DFT-r2SCAN predicts that La2NiGa10 (No. 139) has an electrons per atom (filled shells, La 5d) of 2.1, a band centre from the Fermi level (filled shells, La 5d) of -2.94 eV, an electrons per atom (filled shells, La 4f) of 0.2, a band centre from the Fermi level (filled shells, La 4f) of -1.52 eV, an electrons per atom (filled shells, Ni 3d) of 8.9 and a band centre from the Fermi level (filled shells, Ni 3d) of -2.22 eV.